Calculated properties

monoclinic hafnia, Cu–Ca complex (Cu_{i}–Ca_{Hf}), charge 0, spin 1/2, about C1 symmetry, nucleus: Hf with 7 O at 2.00 to 2.27 Å, 3.74 Å from the atom with the most spin; HSE06 (remark: hardly checked against measurements for such a metal; the isotropic part lacks core polarization); smallest-magnitude principal value of the ¹⁷⁷Hf hyperfine tensor: 3.38 MHz; intermediate-magnitude principal value of the ¹⁷⁷Hf hyperfine tensor: 3.45 MHz; ¹⁷⁷Hf principal hyperfine coupling constant (largest in magnitude): 5.73 MHz
α-quartz germania (P3121), Se on the O site; G0W0 from r2SCAN + r2SCAN relaxation energies (remark: the host's gap may be too narrow; not converged with the cell's size; not checked against measurements); charge-state transition level (0/+) referenced to the VBM: 2.74 eV
HfZrO4 (Pc), Si on Hf's site next to Ta on Hf's site, polar orthorhombic phase, Hf and Zr in alternate (001) planes, charge -1, C1 symmetry, atom: the defect's Si, with 3 O as neighbours; r2SCAN; highest single-atom vibrational wavenumber with all other atoms frozen: 450 cm^-1; Einstein wavenumber along the intermediate principal axis (all other atoms fixed): 398 cm^-1; Einstein wavenumber along the softest principal axis (all other atoms fixed): 372 cm^-1
a shorted capacitor of wurtzite Al0.67Sc0.33N (0001) between Pt(111) electrodes, 8 cation planes thick, ordered alloy with zigzag chains of the rarer cation, fcc Pt strained to fit the film, abrupt single-domain model, with Sc in place of all the outermost cations at its top interface, at the bottom electrode; LDA on r2SCAN+rVV10 geometries (remark: the same calculation in r2SCAN+rVV10 missed its lab check; a band edge may be pinned at the Fermi level; includes any change in the interface's bonding); change in electron Schottky barrier height on polarization reversal (P away from minus toward the electrode): -0.12 eV
reaction Hf(CH3O)(MeCp)2* → Hf(MeCp)2* + CH3O* on Hf/N-terminated HfN(100); r2SCAN+rVV10//rev-vdW-DF2 (remark: the same calculation in rev-vdW-DF2 missed its lab check); forward activation barrier from the adsorbed reactant: 1.10 eV
F-terminated bixbyite In2O3(111) (3.4 F nm⁻²), ligand transfer F* + SOCl2 → Cl* + SOFCl, which hands Cl to a top In atom (originally bonded to 3 O and 3 F), 1.78 nm² cell; RPBE//r2SCAN+rVV10 (remark: r2SCAN+rVV10 missed its lab check on barriers; a higher saddle may lie on the way; the barrier may be largely the molecule's release from another site; the reagent may bind far more strongly at the surface's O); ΔE‡ relative to the adsorbed state: 1.15 eV
reaction Ru(acac)2(CO)2* → Ru(CH3C(O)CHC(CH2)O)(acac)(CO)2* + H* on Ru(0001) precovered with 12.6 Si per nm², 1.59 nm² cell, acac: acetylacetonate; optB88-vdW//rev-vdW-DF2 (remark: the same calculation in rev-vdW-DF2 missed its lab check on clean surfaces' barriers; the surface itself rearranges; an adsorbed state may be short-lived; the layer has a lower arrangement that the search missed; the search may have missed a lower arrangement of the layer; DFT didn't follow the whole path); forward activation barrier from the adsorbed reactant: 1.01 eV
HF adsorbed on Si-terminated Mo3Si(110) precovered with 17.7 F per nm², 1.35 nm² cell; r2SCAN+rVV10//rev-vdW-DF2 (remark: the same calculation in rev-vdW-DF2 missed its lab check on clean surfaces; the surface itself rearranges); Ead (negative = bound): -0.22 eV; adsorption energy relative to that on the clean surface (positive = destabilized): 0.09 eV
gas–solid reaction W(C6H6)2(g) + 3 NH3(g) → W(s) + 9/2 C2H4(g) + 3 HCN(g), written per W(C6H6)2 molecule; optB88-vdW//rev-vdW-DF2 (remark: this method missed its lab check, putting depositions too far uphill); reaction energy without zero-point or thermal corrections: 4.55 eV; thermodynamic driving force as ΔG of reaction at 200 °C, each gas at 1 bar: 0.96 eV; thermodynamic driving force as ΔG of reaction at 300 °C, each gas at 1 bar: 0.30 eV; thermodynamic driving force as ΔG of reaction at 400 °C, each gas at 1 bar: -0.36 eV
hydrogen interstitial defect in a-In-Y-O, In/Y = 5/1; HSE06 (remark: a learned potential made the glass; not checked against measurements; the RPA puts such levels lower in energy; some of its traps are shallow in r2SCAN, and may ionise in a larger cell); standard deviation of the ε(+1/-1) transition level across defect sites: 0.20 eV; standard deviation over sites of the transition level ε(+1/-1), including any exothermic hop at each charge: 0.20 eV
an intermediate of the gas-phase ligand exchange WHF5 + AlH3 → WH2F4 + AlH2F, singlet, with both the old and the new bonds; r2SCAN-D4//ωB97X-D3(BJ) (remark: not checked against measurements); ΔH_298 with respect to the isolated reactants: -171.8 kJ/mol
amorphous ternary oxide containing gallium and zinc in a mole ratio of 1 to 5, O atom (bonded to 1 Ga and 3 Zn; 3.16 Å from the defect) at an O vacancy (charge +2; the missing O was bonded to 4 Zn; nearest metals Zn at 1.9 Å, Zn at 2.0 Å, Zn at 2.3 Å, Zn at 2.4 Å and Ga at 2.9 Å); r2SCAN (remark: such values missed their lab check; a learned potential made the glass); oxygen-17 quadrupolar coupling C_Q: 5.07 MHz; electric field gradient asymmetry parameter: 0.07